Rh$_6$CuZn (C2/m) by r2SCAN -> real relative permittivity (n² − k²) at 633 nm -26, ε″(633 nm) 43